Crystal  Symmetry  Case  Theory  Remark  Result
TiSi2  Fddd  C54 structure with b < a < c, compressed along [100] under uniaxial stress  r²SCAN  -  lowest phonon frequency at 10% compressive strain (small-supercell wavevectors, translational modes excluded, negative if imaginary) 2.74 THz
Pt2Si  I4/mmm  under uniaxial tension along [001], all other stress components relaxed  r²SCAN  -  lowest normal-mode frequency of a small supercell at tensile strain ε = 12.5% (centre-of-mass translations omitted, negative for an unstable mode) 1.45 THz; lowest normal-mode frequency of a small supercell at tensile strain ε = 15% (centre-of-mass translations omitted, negative for an unstable mode) 1.16 THz
Fe  Im-3m  in shear on (110) along [001], other stresses relaxed  GGA-PBEsol  -  lowest phonon frequency at 14% shear strain (small-supercell wavevectors, translational modes excluded, negative if imaginary) 4.45 THz; lowest phonon frequency at 21% shear strain (small-supercell wavevectors, translational modes excluded, negative if imaginary) 3.17 THz
Pt  Fm-3m  in shear on (110) along [1-10], other stresses relaxed  r²SCAN  a lower, probably false magnetic state was set aside; past the first instability in r2SCAN  lowest phonon frequency at 7% shear strain (small-supercell wavevectors, translational modes excluded, negative if imaginary) 1.67 THz; lowest phonon frequency at 14% shear strain (small-supercell wavevectors, translational modes excluded, negative if imaginary) 0.50 THz; lowest phonon frequency at 19.2% shear strain (small-supercell wavevectors, translational modes excluded, negative if imaginary) -0.89 THz
Al3Sc  Pm-3m  L12 phase, under P = 4 GPa, tensile loading along [111], remaining stress components relaxed, stress and strain referred to the hydrostatically compressed state  r²SCAN  past the first instability in r2SCAN  lowest normal-mode frequency of a small supercell at tensile strain ε = 17.5% (centre-of-mass translations omitted, negative for an unstable mode) -0.89 THz
Mo2C  Pbcn  ζ-Fe2N-type, a shortest and b longest, slip plane (010), shear direction [100], other stresses zero  r²SCAN  -  lowest zone-center optical phonon frequency at 14% shear strain (negative if imaginary) 2.33 THz
TiO2  I4_1/amd  anatase-type lattice, tensile strain along [001] under uniaxial stress, other stresses relaxed  r²SCAN  -  lowest normal-mode frequency of a small supercell at tensile strain ε = 12.5% (centre-of-mass translations omitted, negative for an unstable mode) 1.28 THz; lowest normal-mode frequency of a small supercell at tensile strain ε = 15% (centre-of-mass translations omitted, negative for an unstable mode) 1.00 THz
InP  P6_3mc  B4 structure, fully relaxed (pure) shear in the (0001)[1-100] system  r²SCAN  -  lowest phonon frequency at 28% shear strain (small-supercell wavevectors, translational modes excluded, negative if imaginary) 1.40 THz
Mo5Si3  I4/mcm  W5Si3 structure, under uniaxial tensile stress along [110]  r²SCAN  past the first instability in r2SCAN  lowest q = 0 optical-mode frequency at 12.5% tensile strain, with imaginary frequencies reported as negative -1.28 THz; lowest q = 0 optical-mode frequency at 15% tensile strain, with imaginary frequencies reported as negative -2.71 THz
PtAl2  Fm-3m  fluorite structure, (111)[1-10] shear, other stress components relaxed  r²SCAN  past the first instability in r2SCAN  lowest phonon frequency at 10.5% shear strain (small-supercell wavevectors, translational modes excluded, negative if imaginary) -1.16 THz
NaCl  Fm-3m  under uniaxial tension along [111], all other stress components relaxed  r²SCAN  past the first instability in r2SCAN  lowest normal-mode frequency of a small supercell at tensile strain ε = 22.5% (centre-of-mass translations omitted, negative for an unstable mode) 1.11 THz; lowest normal-mode frequency of a small supercell at tensile strain ε = 25% (centre-of-mass translations omitted, negative for an unstable mode) -0.29 THz; lowest normal-mode frequency of a small supercell at tensile strain ε = 27.5% (centre-of-mass translations omitted, negative for an unstable mode) -1.36 THz; lowest normal-mode frequency of a small supercell at tensile strain ε = 42.5% (centre-of-mass translations omitted, negative for an unstable mode) -3.96 THz